At the harmonic phonons (r2SCAN+U, with PBEsol+U's Born charges) level, KV3O7 (Pmmn) shows a lowest optical phonon frequency at Γ from r2SCAN+U (negative if imaginary) of 68 1/cm, a highest Γ-point phonon frequency without LO-TO splitting (r2SCAN+U) of 1072 1/cm, a lowest phonon frequency at cell-doubling wave vectors (r2SCAN+U, negative if imaginary) of 26 1/cm, a frequency of the most unstable phonon mode from r²SCAN+U (negative, or 0 if all modes are stable) of 0 1/cm, an upper limit of the r²SCAN+U phonon spectrum of 1086 1/cm and a mean phonon wavenumber at the r²SCAN+U level of 389 1/cm. According to harmonic phonons (r2SCAN+U, with PBEsol+U's Born charges), RbVMo2O8 (P-3m1) has a lowest optical phonon frequency at Γ from r2SCAN+U (negative if imaginary) of 24 1/cm, a highest Γ-point phonon frequency without LO-TO splitting (r2SCAN+U) of 961 1/cm, a lowest phonon frequency at cell-doubling wave vectors (r2SCAN+U, negative if imaginary) of -8 1/cm and an upper limit of the r²SCAN+U phonon spectrum of 974 1/cm.